Computed values

* wurtzite aluminum nitride, Se on the N site, charge 0, spin 1/2, about Cs symmetry, nucleus: Al with 3 N at 1.88 to 1.89 Å, 1 Se at 2.36 Å and 2 Al at 2.62 to 2.64 Å, with the most spin: DD-PBE0 on HSE06 geometries (remark: the isotropic part lacks core polarization) isotropic component of the aluminum-27 hyperfine interaction 262 MHz, b(²⁷Al) = (A∥ − A_iso)/2 30.3 MHz